At the DFT-HSE06 level, a complex of a beryllium atom occupying a gallium lattice site and a calcium atom occupying a gallium lattice site in beta-gallium sesquioxide (lowest-energy structure taken separately for each charge) (remark: the supercell may bias an open shell's anisotropy; not checked against measurements) shows a lowest principal value of the elastic dipole (positive if it expands the crystal) (charge -1, Fermi level at the valence band top) of 3.0 eV, a middle principal value of the elastic dipole (positive if it expands the crystal) (charge -1, Fermi level at the valence band top) of 5.0 eV and a highest principal value of the elastic dipole (positive if it expands the crystal) (charge -1, Fermi level at the valence band top) of 7.8 eV. At the DFT-r2SCAN level, a complex of a magnesium atom occupying a hafnium lattice site and a niobium atom occupying a hafnium lattice site in monoclinic hafnium(IV) oxide (lowest-energy structure taken separately for each charge) (remark: the supercell may bias an open shell's anisotropy; not checked against measurements) shows a lowest principal value of the elastic dipole (positive if it expands the crystal) (charge -2, Fermi level at the valence band top) of -4.8 eV, a middle principal value of the elastic dipole (positive if it expands the crystal) (charge -2, Fermi level at the valence band top) of -0.5 eV and a highest principal value of the elastic dipole (positive if it expands the crystal) (charge -2, Fermi level at the valence band top) of 5.8 eV. According to DFT-HSE06, a complex of a tellurium atom occupying an arsenic lattice site and a gallium vacancy in gallium monoarsenide (lowest-energy structure taken separately for each charge) has a lowest principal value of the elastic dipole (positive if it expands the crystal) (charge -2, Fermi level at the valence band top) of -3.5 eV, a middle principal value of the elastic dipole (positive if it expands the crystal) (charge -2, Fermi level at the valence band top) of -2.0 eV and a highest principal value of the elastic dipole (positive if it expands the crystal) (charge -2, Fermi level at the valence band top) of -2.0 eV. According to DD-r2SCAN, a complex of a hafnium atom occupying an aluminum lattice site and a hafnium atom occupying an aluminum lattice site in aluminium nitride (lowest-energy structure taken separately for each charge) (remark: not checked against measurements) has a lowest principal value of the elastic dipole (positive if it expands the crystal) (charge +1, Fermi level at the valence band top) of 21.1 eV, a middle principal value of the elastic dipole (positive if it expands the crystal) (charge +1, Fermi level at the valence band top) of 24.1 eV and a highest principal value of the elastic dipole (positive if it expands the crystal) (charge +1, Fermi level at the valence band top) of 25.6 eV. At the RPBE level, a copper atom occupying a zirconium lattice site in rock-salt zirconium(III) nitride (remark: not checked against measurements) shows a lowest principal value of the elastic dipole (positive if it expands the crystal) of -1.9 eV, a middle principal value of the elastic dipole (positive if it expands the crystal) of -1.9 eV and a highest principal value of the elastic dipole (positive if it expands the crystal) of -0.4 eV. At the DFT-r2SCAN level, the bromine interstitial in anatase (titanium(IV) oxide) (at the global minimum of its migration energy profile) (remark: not checked against measurements) shows a lowest principal value of the elastic dipole (positive if it expands the crystal) (charge +1, Fermi level at the valence band top) of 13.9 eV, a middle principal value of the elastic dipole (positive if it expands the crystal) (charge +1, Fermi level at the valence band top) of 17.0 eV and a highest principal value of the elastic dipole (positive if it expands the crystal) (charge +1, Fermi level at the valence band top) of 17.6 eV. At the DD-r2SCAN level, a complex of a silver atom occupying a zinc lattice site and the lithium interstitial in zinc monoxide (lowest-energy structure taken separately for each charge) (remark: not checked against measurements) shows a lowest principal value of the elastic dipole (positive if it expands the crystal) (charge +1, Fermi level at the valence band top) of 8.2 eV, a middle principal value of the elastic dipole (positive if it expands the crystal) (charge +1, Fermi level at the valence band top) of 12.0 eV and a highest principal value of the elastic dipole (positive if it expands the crystal) (charge +1, Fermi level at the valence band top) of 14.0 eV. At the DFT-HSE06 level, a complex of a phosphorus atom occupying a tellurium lattice site and a zinc vacancy in zinc telluride (lowest-energy structure taken separately for each charge) (remark: the pair may not be bound; not checked against measurements) shows a lowest principal value of the elastic dipole (positive if it expands the crystal) (charge -3, Fermi level at the valence band top) of -9.2 eV, a middle principal value of the elastic dipole (positive if it expands the crystal) (charge -3, Fermi level at the valence band top) of -9.2 eV and a highest principal value of the elastic dipole (positive if it expands the crystal) (charge -3, Fermi level at the valence band top) of -8.0 eV. At the DD-r2SCAN level, C on O's site next to Sc on Hf's site in HfZrO4 in Pc (an ordered alloy, in its lowest form at each charge) (remark: the spin is unsure; not checked against measurements) shows a lowest principal value of the elastic dipole (positive if it expands the crystal) (charge +1, Fermi level at the valence band top) of -0.2 eV, a middle principal value of the elastic dipole (positive if it expands the crystal) (charge +1, Fermi level at the valence band top) of 6.4 eV and a highest principal value of the elastic dipole (positive if it expands the crystal) (charge +1, Fermi level at the valence band top) of 8.5 eV. At the DFT-r2SCAN level, a complex of a boron atom occupying a silicon lattice site and a gallium atom occupying a silicon lattice site in 4H-carborundum in #186 (lowest-energy structure taken separately for each charge) (remark: not checked against measurements) shows a lowest principal value of the elastic dipole (positive if it expands the crystal) (charge -1, Fermi level at the valence band top) of -7.9 eV, a middle principal value of the elastic dipole (positive if it expands the crystal) (charge -1, Fermi level at the valence band top) of -3.1 eV and a highest principal value of the elastic dipole (positive if it expands the crystal) (charge -1, Fermi level at the valence band top) of 2.0 eV. According to DFT-HSE06, a complex of a carbon atom occupying a boron lattice site and a carbon atom occupying a boron lattice site in boron nitride in #216 (lowest-energy structure taken separately for each charge) (remark: not checked against measurements) has a lowest principal value of the elastic dipole (positive if it expands the crystal) (charge 0) of -5.8 eV, a middle principal value of the elastic dipole (positive if it expands the crystal) (charge 0) of 11.7 eV and a highest principal value of the elastic dipole (positive if it expands the crystal) (charge 0) of 12.2 eV. At the DFT-HSE06 level, Al on C's site next to interstitial C in C in Fd-3m (in its lowest form at each charge) (remark: the spin is unsure) shows a lowest principal value of the elastic dipole (positive if it expands the crystal) (charge -1, Fermi level at the valence band top) of 40.3 eV, a middle principal value of the elastic dipole (positive if it expands the crystal) (charge -1, Fermi level at the valence band top) of 46.6 eV and a highest principal value of the elastic dipole (positive if it expands the crystal) (charge -1, Fermi level at the valence band top) of 92.8 eV. According to DFT-r2SCAN, a complex of a hafnium atom occupying a lanthanum lattice site and the hydrogen interstitial in A-lanthanum sesquioxide (lowest-energy structure taken separately for each charge) (remark: not checked against measurements) has a lowest principal value of the elastic dipole (positive if it expands the crystal) (charge 0) of -4.8 eV, a middle principal value of the elastic dipole (positive if it expands the crystal) (charge 0) of -2.5 eV and a highest principal value of the elastic dipole (positive if it expands the crystal) (charge 0) of 2.7 eV. At the DFT-r2SCAN level, a complex of a nitrogen atom occupying a phosphorus lattice site and a gallium vacancy in gallium monophosphide (lowest-energy structure taken separately for each charge) (remark: not checked against measurements) shows a lowest principal value of the elastic dipole (positive if it expands the crystal) (charge -3, Fermi level at the valence band top) of -15.7 eV, a middle principal value of the elastic dipole (positive if it expands the crystal) (charge -3, Fermi level at the valence band top) of -15.7 eV and a highest principal value of the elastic dipole (positive if it expands the crystal) (charge -3, Fermi level at the valence band top) of -9.1 eV. According to DFT-PBEsol, a complex of a fluorine atom occupying an oxygen lattice site and an oxygen vacancy in cubic yttrium sesquioxide (at the global minimum of its migration energy profile) (remark: the pair may not be bound; a rival form or path lies close; not checked against measurements) has a lowest principal value of the elastic dipole (positive if it expands the crystal) (charge +3, Fermi level at the valence band top) of 2.3 eV, a middle principal value of the elastic dipole (positive if it expands the crystal) (charge +3, Fermi level at the valence band top) of 5.7 eV and a highest principal value of the elastic dipole (positive if it expands the crystal) (charge +3, Fermi level at the valence band top) of 7.0 eV. According to DFT-r2SCAN, S on Ge's site next to Sn on Ge's site in diamond-cubic Ge in Fd-3m (in its lowest form at each charge) has a lowest principal value of the elastic dipole (positive if it expands the crystal) (charge +1, Fermi level at the valence band top) of 4.6 eV, a middle principal value of the elastic dipole (positive if it expands the crystal) (charge +1, Fermi level at the valence band top) of 8.8 eV and a highest principal value of the elastic dipole (positive if it expands the crystal) (charge +1, Fermi level at the valence band top) of 8.8 eV. At the DFT-r2SCAN level, a complex of a zirconium atom occupying a silicon lattice site and an oxygen self-interstitial in quartz (silicon(IV) oxide) in #154 (lowest-energy structure taken separately for each charge) (remark: the supercell may bias an open shell's anisotropy; not checked against measurements) shows a lowest principal value of the elastic dipole (positive if it expands the crystal) (charge -1, Fermi level at the valence band top) of 2.4 eV, a middle principal value of the elastic dipole (positive if it expands the crystal) (charge -1, Fermi level at the valence band top) of 8.6 eV and a highest principal value of the elastic dipole (positive if it expands the crystal) (charge -1, Fermi level at the valence band top) of 12.3 eV. At the DFT-r2SCAN level, a complex of a calcium atom occupying a gallium lattice site and a manganese atom occupying a gallium lattice site in gallium mononitride (lowest-energy structure taken separately for each charge) (remark: not checked against measurements) shows a lowest principal value of the elastic dipole (positive if it expands the crystal) (charge +1, Fermi level at the valence band top) of 7.2 eV, a middle principal value of the elastic dipole (positive if it expands the crystal) (charge +1, Fermi level at the valence band top) of 12.7 eV and a highest principal value of the elastic dipole (positive if it expands the crystal) (charge +1, Fermi level at the valence band top) of 15.0 eV. According to DD-r2SCAN, Si on Sb's site next to a vacancy of Sb in zinc-blende GaSb in F-43m (in its lowest form at each charge) (remark: not checked against measurements) has a lowest principal value of the elastic dipole (positive if it expands the crystal) (charge +2, Fermi level at the valence band top) of 4.3 eV, a middle principal value of the elastic dipole (positive if it expands the crystal) (charge +2, Fermi level at the valence band top) of 4.4 eV and a highest principal value of the elastic dipole (positive if it expands the crystal) (charge +2, Fermi level at the valence band top) of 5.1 eV. According to DD-r2SCAN, a cadmium atom occupying a gallium lattice site in CuAu-type In0.5Ga0.5As (chemically ordered alloy, most stable configuration at every charge state) (remark: not checked against measurements) has a lowest principal value of the elastic dipole (positive if it expands the crystal) (charge -1, Fermi level at the valence band top) of 3.6 eV, a middle principal value of the elastic dipole (positive if it expands the crystal) (charge -1, Fermi level at the valence band top) of 3.6 eV and a highest principal value of the elastic dipole (positive if it expands the crystal) (charge -1, Fermi level at the valence band top) of 5.2 eV. According to DD-r2SCAN, F on O's site next to a vacancy of Be in wurtzite BeO in P63mc (in its lowest form at each charge) (remark: not checked against measurements) has a lowest principal value of the elastic dipole (positive if it expands the crystal) (charge 0) of 2.1 eV, a middle principal value of the elastic dipole (positive if it expands the crystal) (charge 0) of 5.1 eV and a highest principal value of the elastic dipole (positive if it expands the crystal) (charge 0) of 5.8 eV. According to DFT-r2SCAN, a complex of a carbon atom occupying an oxygen lattice site and a germanium atom occupying a zirconium lattice site in m-zirconium(IV) oxide (lowest-energy structure taken separately for each charge) (remark: not checked against measurements) has a lowest principal value of the elastic dipole (positive if it expands the crystal) (charge +4, Fermi level at the valence band top) of -4.1 eV, a middle principal value of the elastic dipole (positive if it expands the crystal) (charge +4, Fermi level at the valence band top) of 10.7 eV and a highest principal value of the elastic dipole (positive if it expands the crystal) (charge +4, Fermi level at the valence band top) of 20.1 eV. According to HSEsol, a complex of a germanium atom occupying an aluminum lattice site and a magnesium atom occupying an aluminum lattice site in α-aluminum(III) oxide in #167 (lowest-energy structure taken separately for each charge) (remark: the pair may not be bound; not checked against measurements) has a lowest principal value of the elastic dipole (positive if it expands the crystal) (charge -2, Fermi level at the valence band top) of 9.7 eV, a middle principal value of the elastic dipole (positive if it expands the crystal) (charge -2, Fermi level at the valence band top) of 35.9 eV and a highest principal value of the elastic dipole (positive if it expands the crystal) (charge -2, Fermi level at the valence band top) of 39.4 eV. At the DFT-PBEsol level, In on Ta's site next to a vacancy of Ta in Ta in Im-3m (in the lowest form on its migration path) (remark: a rival form or path lies close; this method missed its lab check) shows a lowest principal value of the elastic dipole (positive if it expands the crystal) of -8.0 eV, a middle principal value of the elastic dipole (positive if it expands the crystal) of -5.9 eV and a highest principal value of the elastic dipole (positive if it expands the crystal) of -5.9 eV. At the DD-r2SCAN level, a complex of an antimony atom occupying a tin lattice site and an oxygen vacancy in rutile tin(IV) oxide in #136 (lowest-energy structure taken separately for each charge) (remark: not checked against measurements) shows a lowest principal value of the elastic dipole (positive if it expands the crystal) (charge +1, Fermi level at the valence band top) of -5.1 eV, a middle principal value of the elastic dipole (positive if it expands the crystal) (charge +1, Fermi level at the valence band top) of -1.1 eV and a highest principal value of the elastic dipole (positive if it expands the crystal) (charge +1, Fermi level at the valence band top) of 5.3 eV. At the DFT-HSE06 level, a complex of a nitrogen atom occupying an oxygen lattice site and a zirconium atom occupying a scandium lattice site in bixbyite scandium sesquioxide (lowest-energy structure taken separately for each charge) (remark: not checked against measurements) shows a lowest principal value of the elastic dipole (positive if it expands the crystal) (charge -2, Fermi level at the valence band top) of 7.9 eV, a middle principal value of the elastic dipole (positive if it expands the crystal) (charge -2, Fermi level at the valence band top) of 11.3 eV and a highest principal value of the elastic dipole (positive if it expands the crystal) (charge -2, Fermi level at the valence band top) of 14.4 eV. According to RPBE, Ta on Au's site next to a vacancy of Au in Au in Fm-3m (in the lowest form on its migration path) (remark: the same calculation in PBEsol missed its lab check) has a lowest principal value of the elastic dipole (positive if it expands the crystal) of -6.2 eV, a middle principal value of the elastic dipole (positive if it expands the crystal) of -5.6 eV and a highest principal value of the elastic dipole (positive if it expands the crystal) of -5.6 eV. At the DFT-HSE06 level, the tantalum interstitial in cubic boron monoarsenide (at the global minimum of its migration energy profile) (remark: not checked against measurements) shows a lowest principal value of the elastic dipole (positive if it expands the crystal) (charge +1, Fermi level at the valence band top) of 12.8 eV, a middle principal value of the elastic dipole (positive if it expands the crystal) (charge +1, Fermi level at the valence band top) of 12.8 eV and a highest principal value of the elastic dipole (positive if it expands the crystal) (charge +1, Fermi level at the valence band top) of 39.8 eV. According to DFT-HSE06, a complex of antisite silicon on the nitrogen sublattice and antisite silicon on the nitrogen sublattice in beta-trisilicon tetranitride (lowest-energy structure taken separately for each charge) (remark: not checked against measurements) has a lowest principal value of the elastic dipole (positive if it expands the crystal) (charge 0) of 23.7 eV, a middle principal value of the elastic dipole (positive if it expands the crystal) (charge 0) of 63.8 eV and a highest principal value of the elastic dipole (positive if it expands the crystal) (charge 0) of 63.8 eV. At the DFT-HSE06 level, a cobalt atom occupying an aluminum lattice site in rhombohedral lanthanum aluminium oxide (lowest-energy structure taken separately for each charge) (remark: rough, as the host's stress is far from linear; the supercell may bias an open shell's anisotropy; not checked against measurements) shows a lowest principal value of the elastic dipole (positive if it expands the crystal) (charge -1, Fermi level at the valence band top) of 9.9 eV, a middle principal value of the elastic dipole (positive if it expands the crystal) (charge -1, Fermi level at the valence band top) of 12.3 eV and a highest principal value of the elastic dipole (positive if it expands the crystal) (charge -1, Fermi level at the valence band top) of 12.3 eV. According to DD-r2SCAN, N on O's site next to N on O's site in Cu2O in Pn-3m (in its lowest form at each charge) (remark: the supercell may bias an open shell's anisotropy; not checked against measurements) has a lowest principal value of the elastic dipole (positive if it expands the crystal) (charge -1, Fermi level at the valence band top) of -3.6 eV, a middle principal value of the elastic dipole (positive if it expands the crystal) (charge -1, Fermi level at the valence band top) of -2.1 eV and a highest principal value of the elastic dipole (positive if it expands the crystal) (charge -1, Fermi level at the valence band top) of -2.1 eV. According to DFT-r2SCAN, a complex of a beryllium atom occupying an indium lattice site and an oxygen atom occupying a phosphorus lattice site in indium monophosphide (lowest-energy structure taken separately for each charge) has a lowest principal value of the elastic dipole (positive if it expands the crystal) (charge 0) of -17.4 eV, a middle principal value of the elastic dipole (positive if it expands the crystal) (charge 0) of -17.4 eV and a highest principal value of the elastic dipole (positive if it expands the crystal) (charge 0) of -5.4 eV.